[r2SCAN] carbon on the oxygen site with added fluorine near the interface of a-HfO2 on a-In2O3, within non-crystalline In2O3, 2.3 Å from interface no. 1 (remark: one site in one model; includes a wider rearrangement of the stack; a lower state of another sort isn't counted; an unsure charge correction; not checked against measurements): binding energy E_b referenced to an isolated F atom, positive for a bound state, for the Fermi level at the valence band maximum of amorphous In2O3 = 3.13 eV, fluorine binding energy (positive when bound, relative to the free atom) for a midgap Fermi level in amorphous In2O3 = 3.69 eV, detachment energy of fluorine as a free atom when the Fermi level lies at the conduction band edge of amorphous In2O3 = 4.26 eV
[HSE06] F added to a threefold-coordinated C atom (bonded to three Si) near the 4H-SiC(11-20)–SiO2 interface, distance 0.9 Å from interface 2 into 4H-SiC (remark: one site in one model; the site was built around H, so may be tight; a lower structure may be missing; the passivant doesn't stay bonded at the defect; the defect moves or rebonds away from this site; its depth differs with its charge; not checked against measurements): E_bind of F (isolated-atom reference, positive = stable against loss of the atom), same charge -1 with and without the atom = 3.12 eV
[HSE06] (N_O + F) near the a-SiO2/a-InGaZnO4 interface (model 2), within non-crystalline InGaZnO4, 6.4 Å from interface no. 1 (remark: one site in one model; includes a wider rearrangement of the stack; an unsure charge correction; a nearby site is lower; a lower state of another sort isn't counted; not checked against measurements): binding energy E_b referenced to an isolated F atom, positive for a bound state, for the Fermi level at the valence band maximum of amorphous InGaZnO4 = 1.49 eV